First-principles data

Within PET-OMat-S (machine-learned potential), Ga2Te5 [I4/m, tetragonal] is found to have a formation energy of -0.25 eV/atom.

Within DFT-PBEsol, a sheet of CrIBr2 is found to have a formation energy of -0.82 eV/atom.

Within PBE+D3(BJ), ordered In0.5Ga0.5S0.5Se0.5 [R3m, rhombohedral] is found to have a formation energy of -0.56 eV/atom.

Within PET-MAD-S 1.6 (machine-learned potential), a 2D slab of WSeTe [R3m, rhombohedral] (1 layer) (remark: doubtful: it includes the strain energy of another functional's geometry) is found to have a formation energy of -0.30 eV/atom.

Within PET-MAD-S 1.6 (machine-learned potential), ordered ZnS0.6Se0.4 [R3m, rhombohedral] is found to have a formation energy of -0.95 eV/atom.

Within DFT-PBE, PbZrS3 [Pnma, orthorhombic] (remark: doubtful: it includes the strain energy of another functional's geometry) is found to have a formation energy of -1.11 eV/atom.

Within MACE-MPA-0 (machine-learned potential), γ-Ca3P2O8 is found to have a formation energy of -3.03 eV/atom. As measured, Ca3P2O8 (beta, R3c) has a formation enthalpy of -4120.8 kJ/mol, or -3.2853 eV/atom (298.15 K).

Within DFT-PBEsol, hexagonal Na3Sb [P63/mmc] is found to have a formation energy of -0.42 eV/atom. As measured, it has a formation enthalpy of -219.5 kJ/mol (298 K).